DFT results

Q: What does PBEsol ΔSCF on r2SCAN+rVV10 geometries give for a C atom (bonded to 3 H and F) of intact adsorbed CH3F on a-HfO2 functionalized with OH at 6.7 groups/nm² (θ = 0.84 nm⁻²) (remark: its lab check passed, but had no case like this; one small patch, and a learned potential made the glass; less sure, as electrons probably drifted into a level that the hole pulls down)?
A: The binding energy Eb of the carbon 1s level with respect to the vacuum level of the surface without adsorbates (calibrated to one measured line) is 292.23 eV.